[r²SCAN] Pd2CuSn [P4/mmm], neutral Sn-on-Cu antisite, 32-atom cell: DOS near EF (about ±0.4 eV) = 0.474 states/eV per atom
[HSE] Rh5Co7 [P3m1], Ir substituting for Co (site 1 of 7), 4.76% Ir (remark: doubtful: the cell isn't fully relaxed): DOS near EF (about ±0.4 eV) = 0.475 states/eV per atom, spin polarization near EF = -9.62 %, net magnetic moment of the simulation cell (spin only) = 52.11 μB, highest spin moment of any atom = 2.378 μB
[r²SCAN] CsNa2CuO2 [I4/mmm], neutral missing Cu atom (v(Cu)), periodic cell with 30 atoms: mean outward relaxation of the nearest neighbours around the defect = 0.121 angstrom, maximum change in position of a host atom = 0.612 angstrom
[r²SCAN] Li2CaMgBr6 [R3]: reciprocal of the direction-averaged inverse hole effective mass = 1.017 m_e
[r²SCAN+D3(BJ)] Hf2Ti2S5Se3 [P3m1]: calculated HOMO-LUMO gap = 0.167 eV
[PET-OMat-S (machine-learned potential)] IrSn2 [Fm-3m]: formation energy from the elements = -0.3 eV per atom
[r²SCAN] Sc3RuCo2Sn3 [P-62m], Bi substituting for Sn, 1 in 9: unit-cell parameter a = 7.413 angstrom, unit-cell parameter c = 3.479 angstrom, ⟨dNN⟩ (dopant site, 12-fold coordination) = 3.062 angstrom, relative variation of the volume per atom = 1.659 %
[r²SCAN] LaIrSn [P-62m]: unit-cell parameter a = 7.514 angstrom, unit-cell parameter c = 4.243 angstrom, density = 10.80 g/cm3, average distance from each atom to its closest neighbor = 2.925 angstrom, shortest nearest-neighbor distance = 2.812 angstrom
[LDA] ScZrGe [P4/nmm], (001) surface plane, d_slab = 7.5 Å: calculated band gap = 0.0 eV
[r²SCAN] RbCrI3 [C2/m], (100) surface, 13.6 Å film: net magnetic moment μ = 0.8 μ_B/atom
[GGA-PBEsol] AgC2N2H4S [P-1], Zn incorporated on the Ag sublattice (Zn(Ag)), site fraction 1/6: unit-cell parameter a = 5.977 angstrom, cell parameter along the b axis = 6.327 angstrom, unit-cell parameter c = 7.066 angstrom, ⟨dNN⟩ (dopant site, 2-fold coordination) = 1.998 angstrom, relative variation of the volume per atom = 0.413 %
[GGA-PBEsol] La2Pd3Ga4Sn [P-4m2], neutral H in an interstitial position (H(i)), 30-atom supercell, referenced to the pure elements: defect formation enthalpy ΔHf = -0.2 eV